First-principles data

Within r²SCAN+rVV10, CaHAt2 [P-1] is found to have a density-of-states mass md* for holes of 2.2 m_e, a 300 K effective density of valence-band states NV of 8.3e+19 cm⁻³ and an energy offset between the first and second valence bands of 0.00 eV.

Within r²SCAN+rVV10, HAs2PO6 [P2_1/c] is found to have a density-of-states mass md* for holes of 2.1 m_e, a 300 K effective density of valence-band states NV of 7.9e+19 cm⁻³ and an energy offset between the first and second valence bands of 0.14 eV.

US4Cl [P-1] was studied in r²SCAN+rVV10, where its density-of-states mass md* for holes equals 7.1 m_e, its 300 K effective density of valence-band states NV equals 4.8e+20 cm⁻³ and its ΔE to next VB (same spin) equals 0.11 eV.

Within r²SCAN+rVV10, RuSe2 [P21/m] is found to have a density-of-states mass md* for holes of 1.7 m_e, a 300 K effective density of valence-band states NV of 5.4e+19 cm⁻³ and an energy offset between the first and second valence bands of 0.70 eV.

C7H14ClN10O6Sm [P-1] was studied in r²SCAN+rVV10, where its density-of-states mass md* for holes equals 14 m_e, its 300 K effective density of valence-band states NV equals 1.3e+21 cm⁻³ and its energy offset between the first and second valence bands equals 0.04 eV.

GaSF [Pmn2_1] was studied in r²SCAN+rVV10, where its density-of-states mass md* for holes equals 6.7 m_e, its 300 K effective density of valence-band states NV equals 4.4e+20 cm⁻³ and its energy offset between the first and second valence bands equals 0.10 eV.

Within r²SCAN+rVV10, niobium oxytrifluoride [P-1] is found to have a density-of-states mass md* for holes of 16 m_e, a 300 K effective density of valence-band states NV of 1.6e+21 cm⁻³ and an energy offset between the first and second valence bands of 0.16 eV.

Within r²SCAN+rVV10, Pb3(XeF2)11(PF6)6 [C2/m] is found to have a density-of-states mass md* for holes of 5.0 m_e, a 300 K effective density of valence-band states NV of 2.8e+20 cm⁻³ and an energy offset between the first and second valence bands of 0.00 eV.

Within r²SCAN+rVV10, NpTe2Br2 [C2/m] is found to have a density-of-states mass md* for holes of 4.0 m_e, a 300 K effective density of valence-band states NV of 2e+20 cm⁻³ and a ΔE to next VB (same spin) of 0.19 eV.

NaI·H2O [Pmma] was studied in r²SCAN+rVV10, where its density-of-states mass md* for holes equals 2.4 m_e, its 300 K effective density of valence-band states NV equals 9.3e+19 cm⁻³ and its energy offset between the first and second valence bands equals 0.00 eV.

Within r²SCAN+rVV10, aluminum thiophosphate [P2_1/c] is found to have a density-of-states mass md* for holes of 2.7 m_e, a 300 K effective density of valence-band states NV of 1.1e+20 cm⁻³ and an energy offset between the first and second valence bands of 0.22 eV.

CuGaF6 [C2/m] was studied in r²SCAN+rVV10, where its density-of-states mass md* for holes equals 17 m_e, its 300 K effective density of valence-band states NV equals 1.7e+21 cm⁻³ and its ΔE to next VB (same spin) equals 0.01 eV.

Within r²SCAN+rVV10, SnNTe [P2_1/c] is found to have a density-of-states mass md* for holes of 0.55 m_e, a 300 K effective density of valence-band states NV of 1e+19 cm⁻³ and an energy offset between the first and second valence bands of 0.80 eV.

Within r2SCAN, SnTaF7 [P2_1/m] is found to have a density-of-states mass md* for holes of 11 m_e, a 300 K effective density of valence-band states NV of 9.5e+20 cm⁻³ and an energy offset between the first and second valence bands of 0.00 eV.

Ba2(ClO2)4·7H2O [C2/c] was studied in r²SCAN+rVV10, where its density-of-states mass md* for holes equals 5.2 m_e, its 300 K effective density of valence-band states NV equals 3e+20 cm⁻³ and its energy offset between the first and second valence bands equals 0.00 eV.

Within r²SCAN+rVV10, Na7O2I3 [Cmmm] is found to have a density-of-states mass md* for holes of 6.8 m_e, a 300 K effective density of valence-band states NV of 4.5e+20 cm⁻³ and an energy offset between the first and second valence bands of 0.00 eV.